sodium copper oxide NaCuO2 (space group C2/m) by r2SCAN -> elastic constant (C44) 52.0 GPa, elastic constant (C55) 24.8 GPa, elastic constant (C66) 23.7 GPa, elastic constant (C15) 13.4 GPa, elastic constant (C25) 8.1 GPa, elastic constant (C35) 28.4 GPa
sodium cerium iridium hydride NaCeIrH6 (space group F-43m) by r2SCAN -> interband ε2 (0.5 eV) 22, interband ε2 (0.75 eV) 6.0, interband ε2 (1 eV) 4.5, interband ε2 (1.25 eV) 5.6, interband ε2 (1.5 eV) 4.2, interband ε2 (2 eV) 4.1
francium tantalum fluoride FrTaF6 (space group R-3) by r2SCAN shifted to the HSE06 gap -> refractive index at long wavelengths 1.51, electronic permittivity 2.27, refractive index at 589 nm 1.52, birefringence at long wavelengths 0.012, birefringence at 589 nm 0.012, Abbe number 73
Gd2PbAt2 (space group P-3m1) by r2SCAN+rVV10 shifted to the HSE06 gap -> refractive index at long wavelengths 3.59, electronic permittivity 12.9, refractive index at 589 nm 2.38, birefringence at long wavelengths 0.827, birefringence at 589 nm 1.400, onset of direct absorption at 1 per μm 0.83 eV
calcium tin telluride CaSnTe2 (space group P4/mmm) by r2SCAN+rVV10 -> distance to the next valence band 1.69 eV
Sc-Co-Sn compound ScCoSn (space group Pnma) by r2SCAN -> log moment slope with log volume 1.87, hydrostatic bulk modulus 86.6 GPa
RbBrO3 (space group R3m) by r2SCAN -> quadrupole coupling size (Br) 344 MHz, highest NQR line (Br) 172 MHz, field gradient Vzz (O) 19.2 ×10²¹ V/m², field gradient's asymmetry (O) 0.07, quadrupole coupling size (O) 11.9 MHz, highest NQR line (O) 3.57 MHz
yttrium rhodium oxide YRhO3 (space group Pnma) by r2SCAN -> bulk modulus 206 GPa
KCeON (space group R3m) by r2SCAN + spin-orbit coupling -> valence spin splitting 44 meV, valence spin splitting coefficient α 0.28 eV Å, conduction spin splitting 3 meV
Mn4(C2O4)(PO4)2·2H2O (space group P21/c) by r2SCAN+U+rVV10 -> electron density of states mass 22 m_e, effective density of conduction states at 300 K 2.5e+21 per cm³, distance to the next conduction band of its spin 0.00 eV, hole mass 3.0 m_e, hole density of states mass 9.2 m_e, effective density of valence states at 300 K 7e+20 per cm³
manganese tin oxide MnSnO3 (space group C2/c) by r2SCAN+U -> electrons per atom (filled shells, O 2p) 5.1, band centre from the valence band top (filled shells, O 2p) -3.49 eV
Pu-Pd-Au compound PuPd2Au4 (space group I4/mmm) by r2SCAN -> field gradient Vzz (Pd) -3.55 ×10²¹ V/m², field gradient's asymmetry (Pd) 0.00, quadrupole coupling size (Pd) 56.6 MHz, highest NQR line (Pd) 17.0 MHz